Calculated properties

C₄H₆P₁₀ (P2₁/c) was studied in r²SCAN+D3(BJ), where its mean distance from the P site to its first shell of neighbours equals 1.724 Å. Within rev-vdW-DF2, LiPS (P2₁/m) is found to have a mean distance from the P site to its first shell of neighbours of 2.122 Å. BaSrMgGa₂P₄ (Cm) was studied in DFT-r2SCAN, where its mean distance from the P site to its first shell of neighbours equals 2.477 Å. InGaAl₂BP₅ (Cm) was studied in DFT-HSE06, where its mean distance from the P site to its first shell of neighbours equals 2.306 Å.